Simulation summary

## α-quartz silicon dioxide, point defect Au(Si), net spin 1 μB at charge 0 and 0 μB at charge -1
HSE results
remark: the carrier changes its orbital on the way; such barriers missed their lab check, and real ones can be far lower
Eb (Marcus), hole capture, q = -1: 0.39 eV

## monoclinic ZrO2 [P21/c], vacancy of Zr, net spin 0 μB at charge -2 and 1 μB at charge -3, in a metastable form at charge -2
HSE results
remark: one charge is never the lowest (negative U); one vibration describes it poorly; the host also self-traps holes; from an extrapolated curve; such barriers missed their lab check, and real ones can be far lower
Eb (Marcus), hole capture, q = -3: 0.17 eV

## 4H-silicon carbide, point defect O(i), net spin 1 μB at charge +1 and 0 μB at charge 0, in a metastable form at charge 0
HSE results
remark: other motions may carry the capture; the carrier changes its orbital on the way; from an extrapolated curve; such barriers missed their lab check, and real ones can be far lower
electron capture barrier from Marcus theory (initial charge state +1): 0.31 eV

## monoclinic hafnia [#14], point defect F(i), net spin 1 μB at charge 0 and 0 μB at charge -1, in a metastable form at charge -1
HSE results
remark: the host also self-traps holes; such barriers missed their lab check, and real ones can be far lower
Eb (Marcus), hole capture, q = -1: 0.00 eV

## diamond cubic silicon [#227], Sb(Si)–N(i) center, net spin 1 μB at charge +1 and 0 μB at charge 0
DD-r²SCAN results
remark: other motions may carry the capture; such barriers missed their lab check, and real ones can be far lower
electron capture barrier from Marcus theory (initial charge state +1): 0.07 eV

## wurtzite gallium(III) nitride, B(Ga)–V(Ga) center, net spin 2 μB at charge +1 and 3 μB at charge 0
HSE results
remark: the same atoms are lower as another defect; may be a broken-symmetry spin state; the spin is unsure; such barriers missed their lab check, and real ones can be far lower
electron capture barrier from Marcus theory (initial charge state +1): 2.17 eV
Eb (Marcus), hole capture, q = 0: 0.05 eV

## β-silicon nitride, Si(N)–V(N) center, on the N site with 3 Si neighbours at a mean 1.73 Å and the N site with 3 Si neighbours at a mean 1.74 Å, net spin 1 μB at charge +1 and 0 μB at charge 0, in a metastable form at charge +1
HISS results
remark: such barriers missed their lab check, and real ones can be far lower
Eb (Marcus), hole capture, q = 0: 0.18 eV

## β-gallium(III) oxide [#12], point defect Li(Ga), on the Ga site with 4 O neighbours at a mean 1.84 Å, net spin 3 μB at charge +1 and 2 μB at charge 0, in a metastable form at charge 0
r²SCAN results
remark: the spin is unsure; the carrier moves to other atoms on the way, and a lower barrier may exist; from an extrapolated curve; such barriers missed their lab check, and real ones can be far lower
electron capture barrier from Marcus theory (initial charge state +1): 1.57 eV